First-principles data

r²SCAN+rVV10 with HSE06 band edges gives a tin(110) (I4$_1$/amd)/zinc sulfide (110) (F$\bar{4}$3m) stack (remark: this method failed a lab check: a barrier's change between two metals on one substrate) an n-type barrier height of 1.71 eV and a p-type barrier height of 1.69 eV.

r²SCAN+rVV10 with HSE06 band edges predicts that rhenium(0001) on an indium oxide (110) (bixbyite structure) substrate has an n-type barrier height of -0.214 eV.

r²SCAN+rVV10 with HSE06 band edges gives aluminum(111) on an aluminum fluoride (01$\bar{1}$2) (rhombohedral trifluoride structure) substrate an n-type barrier height of 2.44 eV.

r²SCAN+rVV10 with HSE06 band edges gives Na(110) on Hf-ended SrHfO3(101) (orthorhombic perovskite structure) an n-type barrier height of 0.957 eV.

r²SCAN+rVV10 with HSE06 band edges gives a gold(111) (Fm$\bar{3}$m)/gadolinium orthogallate (100) (Pnma) stack (remark: this method failed a lab check: a barrier's change between two metals on one substrate; 4f levels left out) an n-type barrier height of 2.57 eV and a p-type barrier height of 3.26 eV.

r²SCAN+rVV10 with HSE06 band edges predicts that a tantalum hemicarbide (01$\bar{1}$1) (P$\bar{3}$m1)/indium nitride (11$\bar{2}$0) (P6$_3$mc) stack (remark: this method failed a lab check: a barrier's change between two metals on one substrate) has an n-type barrier height of -0.737 eV and a p-type barrier height of 1.42 eV.

r²SCAN+rVV10 with HSE06 band edges gives monolayer MoS2 on Mg(10-10) (remark: this method failed a lab check: a barrier's change between two contacts, against spectra) an n-type barrier height of 0.363 eV and a p-type barrier height of 1.72 eV.

r²SCAN with HSE06 band edges gives cadmium selenide (10$\bar{1}$0) covered by platinum silicide (remark: this method failed a lab check: a barrier's change between two contacts on one III–V crystal; this method failed a lab check: a barrier's change between two nitrides or other such compounds on Si or Ge) an n-type barrier height of 0.257 eV and a p-type barrier height of 1.16 eV.

r²SCAN with hybrid band edges predicts that the gallium nitride–Al$_2$Si$_2$O$_7$ interface (remark: a learned potential made the glass; this method failed a lab check: barrier for electrons) has a ΔE$_c$ (Al$_2$Si$_2$O$_7$ relative to GaN) of 3.72 eV.

r²SCAN+rVV10 with HSE06 band edges gives a LaGa$_2$(0001) (P6/mmm)/AlGaN$_2$(100) (Pmc2$_1$) [wurtzite (11-20)] stack (remark: this method failed a lab check: a barrier's change between two metals on one substrate) an n-type barrier height of 2.28 eV and a p-type barrier height of 2.11 eV.

r²SCAN+rVV10 with HSE06 band edges predicts that a thorium monophosphide (100) (Fm$\bar{3}$m)/gallium antimonide (100) (F$\bar{4}$3m) stack, lattice match 2 (remark: this method failed a lab check: a barrier's change between two metals on one substrate) has an n-type barrier height of 0.399 eV and a p-type barrier height of 0.215 eV.

r²SCAN+rVV10 with HSE06 band edges gives Fm-3m ZrC(100) on F-43m ZnS(110), fit 2 (remark: this method failed a lab check: a barrier's change between two metals on one substrate) an n-type barrier height of 1.61 eV and a p-type barrier height of 1.79 eV.

r²SCAN+rVV10 with HSE06 band edges gives a VTc(110) (Pm$\bar{3}$m)/zinc fluoride (110) (P4$_2$/mnm) stack (remark: this method failed a lab check: a barrier's change between two metals on one substrate) an n-type barrier height of 1.31 eV and a p-type barrier height of 4.85 eV.

r²SCAN+rVV10 with HSE06 band edges predicts that an aluminum(110) (Fm$\bar{3}$m)/lanthanum oxysulfide (0001) (P$\bar{3}$m1) stack, lattice match 3 (remark: this method failed a lab check: a barrier's change between two metals on one substrate) has an n-type barrier height of 0.790 eV and a p-type barrier height of 3.29 eV.

r²SCAN+rVV10 with HSE06 band edges predicts that a nickel monoboride (110) (Cmcm)/tungsten trioxide (001) (P4/nmm) stack (remark: this method failed a lab check: a barrier's change between two metals on one substrate) has an n-type barrier height of -0.849 eV and a p-type barrier height of 2.51 eV.

When Au on Si is measured, the Schottky barrier for electrons is 0.8 eV (1e+16 carriers per cm³, n-type, approximate value) and the Schottky barrier for holes is 0.34 eV (300 K, typical value, clean interface, zero field). r²SCAN with HSE06 band edges predicts that silicon(100) covered by gold has an n-type barrier height of 0.733 eV and a p-type barrier height of 0.386 eV.